According to GGA-PBEsol, the band of the wag of NH2 bonded to Ga (mixed with the torsion of NH3 bonded to Ga; the 2nd highest in wavenumber of 3 such; 3 modes per cell) on GaN(0001) with NH₂ and NH₃ coadsorbed in a 3:1 ratio and occupying all top-layer Ga sites (simulation cell of 1.0 nm²) (remark: not checked against measurements; the slab has an unscreened polarization field; rough, from few k-points) has an absolute IR intensity A per cell (E ∥ surface, both directions summed) of 140 km/mol.
At the PBEsol ΔSCF on r²SCAN+rVV10 geometries level, a Si atom (in C6H15NSi; bonded to H and N, and to 2 Ru and Al of the surface) of reacted SiH3(NiPr2) (split into C6H15NSi (on Al and Ru) and 2 × H (on Ru)) on clean RuAl(110) (1.00 nm⁻² coverage) (remark: its lab check passed, but had no case like this; other products may be lower) shows a Si 2p3/2 core-level binding energy (CLBE, Fermi-level reference, aligned to one measured peak) of 99.84 eV.
At the unimolecular rate theory on ωB97M(2)//PBE0-D3(BJ) level, gaseous Al(CH3)2F (10 Pa in N₂ diluent (100 Pa)) (remark: the same calculation in ωB97M-V missed its lab check on main-group rates) shows a log₁₀ k_uni,tot (s⁻¹), upper bound for one-step decomposition at T = 100 °C of -31.5, a log₁₀ k_uni,tot (s⁻¹), upper bound for one-step decomposition at T = 200 °C of -21.0, a log₁₀ k_uni,tot (s⁻¹), upper bound for one-step decomposition at T = 300 °C of -14.2, a log₁₀ k_uni,tot (s⁻¹), upper bound for one-step decomposition at T = 400 °C of -9.5 and a T at which k_uni,max = 0.01 s⁻¹ (upper bound, all one-step unimolecular decomposition channels) of 660 °C.
At the PBE0-D3(BJ) on r²SCAN+rVV10 geometries level, one triplet O2 molecule in a-SiCN:H with 39 at.% H (modeled as Si₃₆N₂₂C₂₈H₅₄) (at the minimum-energy site of one simulation cell, centre 2.79 Å from the closest atom of the guest-free glass, closest contact O···H = 2.67 Å) (remark: not checked against measurements; the glass is a bond-switching model; the search can miss sites where the gas takes an electron or reacts) shows a gas insertion energy E_ins (w.r.t. the free gas, negative for binding) of -0.21 eV.
At the GGA-PBEsol level, a lone Ru adatom on the Mo-alloyed Cu(100) surface, with Mo in 25% of top-layer sites (remark: the added element's arrangement is assumed) shows a d_min(adatom–Cu) at the saddle point of the lowest-energy hopping path of 2.31 Å, a height h at the TS of the most favorable hop, above the top atom of the clean surface of 1.28 Å, a q_Bader(TS), lowest-barrier hop of -0.34 e and an absolute value of the Hirshfeld-projected spin moment on the adatom, easiest-hop TS of 0.00 μ_B.
According to r²SCAN ΔSCF on r²SCAN+rVV10 geometries, an O atom (in C2H3O2; bonded to C, and to Zn of the surface; one of 2 alike) of reacted acetic acid (split into C2H3O2 (on Zn) and H (on O)) on hydroxyl-terminated wurtzite ZnO(0001) with bridging OH at a surface density of 5.6 nm⁻² (0.92 nm⁻² coverage) (remark: the slab has an unscreened polarization field; other products may be lower) has a core-hole screening contribution to the O 1s BE shift relative to the substrate signal of 1.25 eV.
At the scalar-relativistic PBE0 level, the Cr + As system (two neutral atoms in free space) (head-on impact, CM-frame energies, lowest electronic state obtained) (remark: not checked against measurements) shows a minimum interatomic separation R_min in a collision at 1000 eV of 0.540 Å and a minimum interatomic separation R_min in a collision at 3000 eV of 0.381 Å.
According to B3LYP-D4/C-PCM, the third transition state in the aqueous cleavage of the Si-N bond of SiF2-NH in the ring SiF2NH(SiH2NH)2 (a cluster model of silicon nitride) by OH⁻ (3 further explicit waters, etchant at 1 mol/L, associative path; at this point: Si-N breaks and H transfer) has a distance between the central Si and the leaving N of 2.136 Å and a magnitude of the imaginary wavenumber of 694 cm⁻¹.
At the ωB97X-D3(BJ) level, gaseous PClBr2⁻ (doublet, anion of: dibromochlorophosphine) shows a P-Cl internuclear distance of 2.061 Å, a center-to-ligand P-Br separation of 2.514 Å, a θ_Br-P-Br of 165 deg and a θ(Br–P–Cl) of 93 deg.
At the r²SCAN+rVV10 level, the reaction Ti(NMe2)4 → C8H23N4Ti* + H* (by C-H scission; Ti(NMe2)4 = tetrakis(dimethylamido)titanium) at a full inhibitor layer of (dimethylamino)trimethylsilane (bound by SiMe3(NMe2) → SiC5H14N* + ½ H2; 1.9 per nm²), less one molecule per cell, on clean ruthenium (0001) surface (supercell area of 1.57 nm²) (remark: an unconfirmed saddle; the inhibitors move aside, over an unknown barrier) shows a reacting C-H distance at the transition state of 1.51 Å, a reacting H-Ru distance at the transition state of 1.68 Å and a reacting C-Ru distance at the transition state of 2.29 Å.
According to HSE, O-site N in amorphous In-Zn mixed oxide ([In]:[Zn] = 2:1) (4-site average, replaced O surrounded by 3 In and 1 Zn) (remark: a learned potential made the glass; not checked against measurements, and a related check on crystals missed; a single hole may be bound too weakly) has a donor ionization energy (+/0) of -0.10 eV, an E_CBM - E(0/−) of 0.44 eV, an E(+/0) - E_VBM of 1.98 eV and an acceptor ionization energy (0/−) of 1.44 eV.
At the PBEsol + Boltzmann transport with a constant mean free path level, cubic V (Im-3m, #229) (r²SCAN geometry) (remark: the same calculation in r2SCAN missed its lab check) shows a 295 K ordinary Hall coeff. (low field, − for electrons, + for holes) of 0.686 ×10⁻¹⁰ m³/C.
According to r²SCAN + spin-orbit coupling, LaAl (Cmcm) (r2SCAN structure, axes c < b < a) has a (ρ₀λ)_a, constant mean free path of 56.0 ×10⁻¹⁶ Ω m², a ρ₀λ product along b (constant mean free path approximation) of 37.0 ×10⁻¹⁶ Ω m², a ρλ along the c axis at constant λ of 26.2 ×10⁻¹⁶ Ω m² and a constant-mean-free-path ρλ (harmonic mean over the three principal axes) of 36.1 ×10⁻¹⁶ Ω m².
According to r²SCAN + spin-orbit coupling + Boltzmann transport with a constant mean free path, Y5Ir3 (P63/mcm) (r2SCAN structure) (remark: the same calculation in r2SCAN missed its lab check; the structure isn't fully relaxed; the mean Hall coefficient's sign depends on the scattering that is assumed) has an ordinary low-field Hall coefficient R_H for B ∥ a at 295 K (negative for electrons) of 3.75 ×10⁻¹⁰ m³/C, a normal Hall coefficient at 295 K in a weak magnetic field parallel to c (negative for n-type conduction) of 7.96 ×10⁻¹⁰ m³/C and a directionally averaged low-field Hall coefficient R_0 at T = 295 K of 5.16 ×10⁻¹⁰ m³/C.
According to rev-vdW-DF2//PBE0-D3(BJ), the gas-phase reaction Al(iPr-amd)(CH3)2 → Al(iPr-amd) + C2H6 (iPr-amd: N,N'-diisopropylacetamidinate) (remark: not checked against measurements) has a ΔH_rxn at 298 K of 173.6 kJ/mol.
At the r²SCAN level, an In atom (with a share of the trapped electrons; neighbours O at 2.12, 2.20, 2.30 and 2.44 Å; nearest metal Zn at 2.60 Å; 1.69 Å from the defect) at an O vacancy (charge 0; the missing O was bonded to 1 In, 1 Ga and 1 Zn; nearest metals Zn at 1.7 Å, In at 1.7 Å, Ga at 2.8 Å, In at 3.1 Å and Ga at 3.3 Å) in amorphous InGaZnO4 of low density (5.24 g/cm³) (remark: a learned potential made the glass) shows a sphere-projected s population difference for the same atom (defective minus defect-free) of 0.16.
At the ωB97X-D3(BJ) level, gaseous LuS⁻ (singlet, anion of: lutetium monosulfide) shows a zero-point energy E_ZP of 0.027 eV and a harmonic vibrational wavenumber of 434 cm⁻¹.
At the r²SCAN level, an O atom (bonded to 2 In, 1 Ga and 1 Zn; 2.67 Å from the defect) at interstitial H (charge -1; as H on metal; nearest metals In at 1.8 Å, In at 2.2 Å, Zn at 2.4 Å, In at 2.5 Å and In at 3.1 Å) in In-Ga-Zn oxide (amorphous, 4:2:3 metal atomic ratio) (remark: not checked against measurements; a learned potential made the glass; usually not the lowest form at this charge; without the cell's charged background, about 0.2 eV higher per unit of positive charge; with the core hole its sign may differ) shows an O 1s binding energy shift in the initial-state approximation, relative to the O mean in the pristine film of 0.11 eV and an O 1s BE shift (initial state only, same atom, defective minus pristine) of 0.03 eV.
According to ωB97M-V/SMD//B3LYP-D4 with 12 explicit outer waters, the aqueous equilibrium [Mn(H2PO4)(H2O)5]⁺ ⇌ [Mn(HPO4)(H2O)5] + H⁺ (ligand, in any protonation state: phosphate) (remark: this method missed its lab check; the method's mean absolute error on like measurements is 1.6 log units) has an acid ionization constant (pK_a) at 25 °C of 4.2 and a ΔG°_rxn(25 °C) of 24.2 kJ/mol.
At the ωB97M-V//ωB97X-D3(BJ) level, the gas-phase dissociative electron attachment e⁻ + Zr(OiPr)4 → Zr(OiPr)3⁻ + OiPr (remark: not checked against measurements) shows a thermochemical threshold at 0 K of 4.67 eV.
According to BEEF-vdW on rescaled rev-vdW-DF2 geometries, the Ta_Ir substitutional defect in the outermost plane of the stepped Ir(211) facet (remark: the same calculation in rev-vdW-DF2 missed its lab check on pure metals) has a reaction energy ΔE for host + Ta(s) → Ta-substituted host + Ir(s) of -1.52 eV and a seg. energy (ref. like site at depth 4.6 Å, negative favors this site) of 0.47 eV.
According to HSE06 on r²SCAN geometries, interstitial tungsten atom at a pure-edge Lomer dislocation in cubic Si (Fd-3m, #227) (Burgers vector 1/2⟨110⟩, line along ⟨110⟩, glide plane (001), core structure: 5/7 ring, one defect per 15.4 Å of line) (remark: the same calculation in r2SCAN missed its lab check; the crystal between the cell's cores is strongly sheared) has a segregation energy to the dislocation with E_F at VBM + 0.23 eV, sign chosen so that positive means attraction of 1.06 eV and a segregation energy to the dislocation with E_F at VBM + 0.93 eV, sign chosen so that positive means attraction of 1.20 eV.
At the transition-state theory on rev-vdW-DF2//r²SCAN+rVV10 level, the reaction Ru(tmm)(CO)3 → Ru(tmm)(CO)2* + CO (Ru(tmm)(CO)3 = tricarbonyl(trimethylenemethane)ruthenium) at a full inhibitor layer of trimethoxy(propyl)silane (bound by Si(nPr)(OMe)3 + H* → SiC5H13O2* + CH4O; 2.3 per nm²) on hydroxylated monoclinic ZrO₂ (-111) surface with a bridging OH density of 4.5 nm⁻² (at a gas pressure of 10 Pa, in a 1.33 nm² simulation cell) (remark: not checked against measurements; from a constrained structure, not a true saddle; with estimated vibrations) shows a log10[k(250 °C)/s⁻¹] for the adsorbed precursor state reacting of -41.1.
According to r²SCAN+rVV10, a 5-atom Mo cluster on monolayer MoTe2 (lowest form found, unreacted with the surface) (remark: this method missed its lab check; an atom lies within the surface; includes the cost of raising sunken adatoms to the surface; the program warned about an electronic state) has a ΔE for detaching one adatom to infinite separation on the surface of 0.98 eV.